At the r2SCAN+D3(BJ)-ATM level, the (101) surface of Y3AgZn2 [P4/mmm] (13.4 Å film) shows a workfunction of 3.39 eV. At the optB88-vdW level, Pb_Si (site 6 of 9) in Ge₅Si₉C₂ [Cm, No. 8] (1 out of 27) (remark: doubtful: it includes the strain energy of another functional's geometry) shows a substitution energy of 1.75 eV. According to DFT-HSE06, Si_In in B2 PdIn (1 out of 16) (remark: doubtful) has a substitution energy of 0.89 eV. At the DFT-PBEsol level, a (110)-oriented Ta₅Fe surface [P4/mmm, No. 123] (9.0 Å slab) shows a workfunction of 4.69 eV.